Computed values

Na2MgZr(PO4)2(SO4) (Cc) by BSE on r2SCAN => linear dichroism of the P K edge 0.65 Mb, depth of the P K edge's first peak under the conduction band by the Bethe-Salpeter equation -1.1 eV